## CH4 adsorbed on Al-terminated D023-ZrAl3(110)
detailed balance with unit sticking on optB88-vdW//rev-vdW-DF2 results
remark: the same calculation in rev-vdW-DF2 missed its lab check on binding energies
log10 of the desorption rate constant in s⁻¹ at 200 °C: 11.0
log10 of the desorption rate constant in s⁻¹ at 300 °C: 11.1
log10 of the desorption rate constant in s⁻¹ at 400 °C: 11.1